- β-Si3N4: HSE computed band gap 5.71 eV [observed: Si3N4 (c (cubic), Fd-3m): band gap 4.8 eV]
- ordered Ge0.2Si0.8 (R3m, #160), neutral Si vacancy (site 5 of 8), 30 atoms per supercell: GGA-PBE computed gap between filled and empty levels 0.000 eV
- InSb3SeTe5 (Pm, #6), isolated sheet, 1L: PBE+D3(BJ) formation energy -0.10 eV per atom
- chalcopyrite MgSiN2 (I-42d, #122), (110) face, 8.2 Å thick layer: TPSS (remark: doubtful: it includes the strain energy of another functional's geometry) surface energy 2.10 J/m²
- beta-Ge3N4, (0001) face, 6.2 Å thick layer: LDA (remark: doubtful: it includes the strain energy of another functional's geometry) surface energy 2.24 J/m²
- TiSnO4 (I-4m2, #119): LDA shear modulus (Hill average) 48.14 GPa, Young's modulus (Hill average) 132.9 GPa, Poisson's ratio (Hill average) 0.381, longitudinal speed of sound in a polycrystal 6.930 km/s, transverse speed of sound in a polycrystal 3.042 km/s, elastic Debye temperature 443.4 K
- body-centered cubic Au, (110) face, 9.3 Å thick layer: AM05 density of states within about 0.2 eV of the Fermi level 0.327 states/eV per atom
- ordered Hf0.25Zr0.25Ti0.5N (Pmmm, #47), neutral Hf antisite on the Zr site, 32-atom supercell, referenced to the pure elements: PET-MAD-S 1.6 (machine-learned potential) formation energy -0.07 eV
- wurtzite InP (P63mc, #186), (10-10) face, 10.8 Å thick layer: vdW-DF-cx (remark: doubtful: it includes the strain energy of another functional's geometry) surface energy 0.68 J/m² [observed: InP (F-43m): surface energy 0.86 J/m² ((110) face, fracture surface energy)]
- InAl5P6 (P1, #1): GGA-PBE lattice constant a 3.934 Å, lattice constant b 6.463 Å, lattice constant c 10.42 Å
- Al4SnO8 (C2/m, #12): GGA-PBEsol lattice constant a 11.67 Å, lattice constant b 3.008 Å, lattice constant c 9.379 Å, β of the conventional cell 123.0 °
- ordered Ge2.5Si0.5C (P3m1, #156), Ga incorporated on the Ge sublattice (next to 3 Ge and 1 Si), substitution level 1/20: LDA (remark: doubtful: it includes the strain energy of another functional's geometry) substitution energy -0.25 eV
- AuAgIn (F-43m, #216), Pb incorporated on the In sublattice, substitution level 1/8: GGA-PBEsol lattice constant a 6.387 Å, mean distance from the doped site to its 4 nearest neighbours 2.809 Å, change in volume per atom 0.874 %
- Mg3P2 (Pn-3m, #224), (111) face, 3.5 Å thick layer: HSE06@PBE ionization potential 4.75 eV
- NbSi2 (P3212), neutral Nb-on-Si antisite, 27-atom cell: GGA-PBEsol density of states within about 0.4 eV of the Fermi level 0.356 states/eV per atom
- Y2AlPbSi2 (P-1, #2): AM05 density of states within about 0.4 eV of the Fermi level 0.434 states/eV per atom
- γ-Y2Si2O7 (P21/c), (010) surface, 10.8 Å film: HSE06@PBE ionization potential 7.83 eV
- L21-Ni2TiAl, neutral Al antisite on the Ni site, 32-atom supercell, referenced to the pure elements: PW91 (remark: doubtful: it includes the strain energy of another functional's geometry) formation energy 1.10 eV
- TiCrO4 (Cmmm, #65), (010) face, 9.7 Å thick layer: GGA-PBE mean distance to the nearest neighbour 1.889 Å, distance between the film's outermost nuclei 8.855 Å, shortest distance between two atoms 1.800 Å
- PbGeAs2 (Cm, #8): LDA (remark: doubtful: it includes the strain energy of another functional's geometry) formation energy 0.12 eV per atom
- LuPdIn (P-62m): r²SCAN density of states within about 0.4 eV of the Fermi level 0.529 states/eV per atom
- Hg (P6/mmm, #191): GGA-PBEsol computed band gap 0.00 eV [observed: Hg (solid): band gap 0 eV (a metal, no gap)]
- WCrSi4 (C2/m, #12), (100) face, 11.5 Å thick layer: GGA-PBEsol (remark: doubtful) work function 4.39 eV
- Hf2CSn MAX phase (P63/mmc): GGA-PBE density of states within about 0.4 eV of the Fermi level 0.358 states/eV per atom